{"compound": "Ti3Mn3H", "space_group": "No. 227", "method": "r²SCAN", "maximum magnetic moment on an individual atom [Bohr magnetons]": 2.82, "J_s [T]": 0.05, "abs(P(E_F)) [%]": 31}
{"compound": "Y5U2O12", "space_group": "P1", "method": "r2SCAN+U", "remark": "the magnetic order is undecided", "maximum magnetic moment on an individual atom [Bohr magnetons]": 1.61, "J_s [T]": 0.13, "energy change from FM to the most stable non-FM ordering [meV per magnetic atom]": 0.0}
{"compound": "YCo4Cu", "space_group": "No. 187", "method": "r²SCAN", "maximum magnetic moment on an individual atom [Bohr magnetons]": 1.78, "J_s [T]": 0.83, "abs(P(E_F)) [%]": 65, "energy change from FM to the most stable non-FM ordering [meV per magnetic atom]": 59}
{"compound": "GdRe4GeSi", "space_group": "No. 65", "method": "r²SCAN", "maximum magnetic moment on an individual atom [Bohr magnetons]": 7.06, "J_s [T]": 0.00, "abs(P(E_F)) [%]": 0.0, "energy change from FM to the most stable non-FM ordering [meV per magnetic atom]": -2}